[r2SCAN meta-GGA] HoThSbO2 (P4/mmm) (remark: 4f moments left out): magnetic moment = 0.0 μB per atom
[r2SCAN meta-GGA] corderoite (Hg3S2Cl2) (I213): magnetic moment = 0.0 μB per atom
[r2SCAN+rVV10] YAs2O4I (Amm2): magnetic moment = 0.0 μB per atom
[r2SCAN+rVV10] LuAuTe2 (P-42_1m): magnetic moment = 0.0 μB per atom
[r2SCAN meta-GGA] Na2BaSiO4 (I-42m): magnetic moment = 0.0 μB per atom
[r2SCAN meta-GGA] TaPt3 (Pmma): magnetic moment = 0.0 μB per atom
[rev-vdW-DF2] Mg5Sb2Te2 (P-3m1): magnetic moment = 0.0 μB per atom
[r2SCAN meta-GGA] Ba2CuSbF2 (P6_3/mmc): magnetic moment = 0.0 μB per atom
[HSE06+D3] NaTlSe2 (I4/mcm): magnetic moment = 0.0 μB per atom
[r2SCAN meta-GGA] MnCoCuGe2 (Pmma): magnetic moment = 0.0 μB per atom
[r2SCAN meta-GGA] PdCuH2 (P4/mmm): magnetic moment = 0.0 μB per atom
[r2SCAN meta-GGA] YbBe2Si2 (C2/m): magnetic moment = 0.0 μB per atom
[r2SCAN meta-GGA] cubic KBH4 (F-43m): magnetic moment = 0.0 μB per atom
[r2SCAN+rVV10] Rb2AgScF6 (R-3): magnetic moment = 0.0 μB per atom
[r2SCAN+rVV10] RbAuP (Cmce): magnetic moment = 0.0 μB per atom
[HSE06 hybrid DFT] Pd3P2S8 (P-3m1): magnetic moment = 0.0 μB per atom
[r2SCAN meta-GGA] MgPtPb (F-43m): magnetic moment = 0.0 μB per atom
[r2SCAN meta-GGA] Li4Sr3Ge2N6 (C2/m): magnetic moment = 0.0 μB per atom
[r2SCAN meta-GGA] Sn2SbTe2 (I4/m): magnetic moment = 0.0 μB per atom
[HSE06 hybrid DFT] NaAcO2 (I41/amd): magnetic moment = 0.0 μB per atom
[r2SCAN meta-GGA] CuSi2P2 (P1): magnetic moment = 0.0 μB per atom
[r2SCAN meta-GGA] Ca2MgGaN3 (Cm): magnetic moment = 0.0 μB per atom
[r2SCAN meta-GGA] skutterudite ThPt4Ge12: magnetic moment = 0.0 μB per atom
[r2SCAN+rVV10] AgI2 (C2/m): magnetic moment = 0.0 μB per atom